PBE+D3(BJ) gives VAsBr in #156 a formation energy of -0.35 eV/atom.

PBE gives Sr2HfZrS4O2 in C2/m (remark: doubtful: it includes the strain energy of another functional's geometry) an enthalpy of mixing ΔH_mix from the I4/m end members Sr₂HfZrO₆ and Sr₂HfZrS₆ of 10.58 meV/atom.

PBE gives a (101̄0)-oriented hexagonal palladium silicide surface (11.2 Å thin film) a DOS near E_F (about ±0.2 eV) of 0.269 states/eV per atom.

WC gives a tungsten substitutional on tantalum (W_Ta) in VTaC₂ in #166 (sublattice concentration 1/7) a DOS near E_F (about ±0.4 eV) of 0.417 states/eV per atom.

PET-OMAD-S (machine-learned potential) gives Cd substituting for Mg in C15 Mg2La in Fd-3m (1 in 16) a substitutional energy of -0.57 eV.

PBE predicts that NaLiNb₂O₆ in #146 has a formation energy of -2.59 eV/atom.

PBEsol predicts that a (100)-oriented Mn₂RuPtP₂ surface in #31 (5.4 Å thin film) has a calculated VBM–CBM gap of 0.00 eV.

PBEsol predicts that a (110)-oriented MnCoNi₂ surface in #47 (6.1 Å thin film) (remark: not the ground state; doubtful) has a surface energy σ of 2.05 J/m2.

r²SCAN+rVV10 gives a sheet of GeBi2Te4 in R-3m (2 layers) a cleaving energy of 0.29 J/m2.

PBEsol predicts that a 2D sheet of SnScSbTe₄ has an average nearest-neighbor distance ⟨d_NN⟩ of 2.921 Å, a thickness t measured between outermost atomic centres of 11.02 Å, a lattice parameter a of 4.205 Å, a length of lattice vector b of 7.309 Å and a mean interatomic distance between scandium and its 6 nearest neighbouring atoms of 2.939 Å.

PBEsol predicts that a (112̄0)-oriented HfVN₂ surface in #187 (8.9 Å thin film) has a DOS near E_F (about ±0.2 eV) of 0.616 states/eV per atom and a spin polarisation in the vicinity of the Fermi level of 25.14 %.

PBE predicts that a sodium substitutional on potassium (Na_K) in elpasolite Rb₂KGaF₆ (sublattice concentration 1/4) has a substitutional energy of 0.10 eV.

SevenNet-0 (machine-learned potential) gives the (100) surface of TiGeSb in P4/nmm (3.7 Å film) a surface energy σ of 0.84 J/m2.

PBEsol predicts that neutral hydrogen in an interstitial position (Hᵢ) in B20 nickel monosilicide (32-atom cell, Si-rich growth conditions) has an energy of formation of 1.40 eV.

PBE gives a sheet of VCrBr6 (remark: doubtful: the cell and its end members may not have kept one structure) an E_mix (reference: CrBr₃ and VBr₃ sheets of the same type) of 11.94 meV/atom.

PBE0@PBE gives a (010)-oriented monoclinic calcium carbide-II surface (4.1 Å thin film) a calculated VBM–CBM gap of 5.64 eV.